First-principles data

amorphous SiO2 with a surface OH density of 4.1 nm⁻², Si atom (in a molecule with no bond to the surface; bonded to H and 3 N) of intact adsorbed SiH(NMe2)3, surface concentration Γ = 0.69 nm⁻² by r²SCAN ΔSCF on r²SCAN+rVV10 geometries (remark: its lab check passed, but had no case like this; one small patch, and a learned potential made the glass; the surface is metastable, as it has a lower form) => Si 2p3/2 binding energy (referenced to the vacuum level of the adsorbate-free surface, calibrated to one measured line) 106.75 eV, ΔBE(Si 2p3/2) vs. the substrate peak -2.11 eV, initial-state contribution to the substrate-referenced silicon 2p3/2 binding-energy shift -1.71 eV, final-state component of the Si 2p3/2 CLS (referenced to the substrate line) -0.40 eV
bare Si(100), with buckled dimers (p(2×2)), surface Si atom (bonded to 3 Si, and to Cl of the adsorbate; 0.5 Å below the adsorbate-free surface's top heavy atom; one of 2 alike) beside intact adsorbed InCl3, coverage 0.85 per nm² by r²SCAN ΔSCF on r²SCAN+rVV10 geometries (remark: its lab check passed, but had no case like this; partly dissociated, with a bond stretched by over 18%; at best metastable, as a reacted form is lower) => Si 2p3/2 binding energy (referenced to the vacuum level of the adsorbate-free surface, calibrated to one measured line) 104.89 eV, ΔBE(Si 2p3/2) vs. the substrate peak 0.65 eV, initial-state contribution to the substrate-referenced silicon 2p3/2 binding-energy shift 0.47 eV, final-state component of the Si 2p3/2 CLS (referenced to the substrate line) 0.18 eV